Simulation summary

Within transition-state theory on optB88-vdW//r²SCAN+rVV10, the reaction C8H17S* + H2 → OctSH + H* at a full inhibitor layer of 1-octanethiol (bound by OctSH → C8H17S* + ½ H2; 5.7 per nm²) on pristine Ru(0001) (cell footprint 1.57 nm², gas pressure set to 10 Pa) (remark: r2SCAN+rVV10 missed its lab check on layers' densities and losses; a lower path may exist) is found to have a log10 of the reverse rate constant in s⁻¹ at 250 °C of 12.8 and a log10 of the reactive sticking probability at 250 °C of -25.8.